DFT results

Calculations on In4GaPSb4 (R3m) with PET-OMAD-S (machine-learned potential) yield a minimum optical phonon frequency ω$_{min}$ at the Γ point (imaginary modes negative) of 26.52 1/cm.

Calculations on K$_2$AgAuTe$_2$ (P$\bar{6}$m2, hexagonal) with MACE-MPA-0 (machine-learned potential) yield a minimum optical phonon frequency ω$_{min}$ at the Γ point (imaginary modes negative) of 24.52 1/cm.

With PBEsol, we obtain for GaAlS$_2$ (Pnma, orthorhombic) a minimum optical phonon frequency ω$_{min}$ at the Γ point (imaginary modes negative) of 42.51 1/cm, an average ε$_∞$ of 8.979, a lattice thermal conductivity (κ$_{xx}$ + κ$_{yy}$ + κ$_{zz}$)/3 at 300 K of 2.302 W/mK, an orientation-averaged phonon thermal conductivity at 300 K for isotopically pure material of 2.313 W/mK and a static refractive index n(0) averaged over directions of 2.996.

Calculations on BiSAt (P2$_1$/m, monoclinic) ([100] axis strained uniaxially by +3%) with r2SCAN+D3(BJ) yield a minimum optical phonon frequency ω$_{min}$ at the Γ point (imaginary modes negative) of 37.15 1/cm.

Calculations on In$_2$PBi (R3m, rhombohedral) (fixed In$_2$PSb cell) with N12 yield a minimum optical phonon frequency ω$_{min}$ at the Γ point (imaginary modes negative) of 12.14 1/cm.

With r2SCAN+D3(BJ), we obtain for HfZrSnS6 (Cm) (+1% biaxial strain in the (001) plane) a minimum optical phonon frequency ω$_{min}$ at the Γ point (imaginary modes negative) of 50.78 1/cm.

With HSE06, we obtain for Ba$_2$GaAl (R3m, rhombohedral) (ε$_{biax}$ = +4.5% in the (0001) plane, all other strains zero) a minimum optical phonon frequency ω$_{min}$ at the Γ point (imaginary modes negative) of 44.13 1/cm.

Calculations on GeSi$_6$C (R3m, rhombohedral) (pressurized to 5 GPa) with SevenNet-0 (machine-learned potential) yield a minimum optical phonon frequency ω$_{min}$ at the Γ point (imaginary modes negative) of 80.14 1/cm.

Calculations on Be$_2$SnSiAs$_4$ (I$\bar{4}$, tetragonal) (ε$_{biax}$ = +1.6% in the (110) plane, all other strains zero) with r2SCAN yield a minimum optical phonon frequency ω$_{min}$ at the Γ point (imaginary modes negative) of 102.3 1/cm.

Calculations on TaNbCo$_4$Al$_6$ (I4/mmm, tetragonal) (under biaxial strain of +0.5% in the (100) plane) with PBEsol yield a minimum optical phonon frequency ω$_{min}$ at the Γ point (imaginary modes negative) of 116.0 1/cm.

With r2SCAN, we obtain for LiCd$_2$GaS$_4$ (I$\bar{4}$2m, tetragonal) a minimum optical phonon frequency ω$_{min}$ at the Γ point (imaginary modes negative) of 67.52 1/cm.

Calculations on CdZn$_2$Se$_2$Te (Cmc2$_1$, orthorhombic) with PET-OMAD-S+D3(BJ) (machine-learned potential) yield a minimum optical phonon frequency ω$_{min}$ at the Γ point (imaginary modes negative) of 34.59 1/cm, a lattice thermal conductivity (κ$_{xx}$ + κ$_{yy}$ + κ$_{zz}$)/3 at 300 K of 4.407 W/mK and an orientation-averaged phonon thermal conductivity at 300 K for isotopically pure material of 4.491 W/mK.

With PBEsol, we obtain for wurtzite boron monoarsenide (P6$_3$mc, hexagonal) a minimum optical phonon frequency ω$_{min}$ at the Γ point (imaginary modes negative) of 130.2 1/cm, a lattice thermal conductivity (κ$_{xx}$ + κ$_{yy}$ + κ$_{zz}$)/3 at 300 K of 924.7 W/mK, a phonon thermal conductivity perpendicular to the c-axis at 300 K of 988.1 W/mK, a c-axis phonon thermal conductivity κ$_{ph}$ at T = 300 K of 798.0 W/mK and an orientation-averaged phonon thermal conductivity at 300 K for isotopically pure material of 1049 W/mK. In experiments on BAs (cubic, F-43m), the thermal conductivity is 1300 W/(m K). In experiments on BAs (zincblende, F-43m), the thermal conductivity is 1000 W/(m K) (single crystal, grown by CVT with NH4I) and the thermal conductivity is 1300 W/(m K) (single crystal, 298 K).

Calculations on RbKZnSn (P2$_1$/m, monoclinic) (under biaxial strain of +3.6% in the (001) plane) with CHGNet 0.3.0+D3(BJ) (machine-learned potential) (remark: doubtful: it relaxed to a cell whose proportions differ from the given one's by over 8%) yield a minimum optical phonon frequency ω$_{min}$ at the Γ point (imaginary modes negative) of -57.13 1/cm.

Calculations on dimolybdenum nitride (P$\bar{3}$1m, trigonal) (fixed Ta$_2$N cell) with PET-MAD-S 1.6 (machine-learned potential) yield a minimum optical phonon frequency ω$_{min}$ at the Γ point (imaginary modes negative) of 127.3 1/cm.

With PBEsol, we obtain for chalcopyrite CuGaS2 (I-42d) (-1.5% biaxial strain in the (001) plane) a minimum optical phonon frequency ω$_{min}$ at the Γ point (imaginary modes negative) of 84.36 1/cm.